Calculated properties

| Crystal | Case | Method | Remark | Vertical IP [eV] | IP_ad [eV] |
|---|---|---|---|---|---|
| gaseous P(NEt2)2(OH) | name: bis(diethylamino)(hydroxy)phosphine | ωB97M-V//ωB97X-D3(BJ) | not checked against measurements | 7.34 | 7.04 |